According to r2SCAN ΔSCF, a Ga atom (neighbours O at 1.85, 1.88 and 1.96 Å; H at 1.55 Å; nearest metal Zn at 2.75 Å; 1.55 Å from the defect) at an O vacancy holding two H (charge 0; as two H on metals; the missing O was bonded to 1 Ga and 3 Zn; nearest metals Zn at 2.0 Å, Zn at 2.1 Å, Ga at 2.6 Å, Zn at 2.8 Å and Zn at 3.3 Å) in amorphous In-Ga-Zn oxide (In:Ga:Zn = 1:3:6) (remark: not checked against measurements; a learned potential made the glass) has a Ga 2p core-level shift (CLS) from the mean Ga binding energy in the pristine film of 0.51 eV.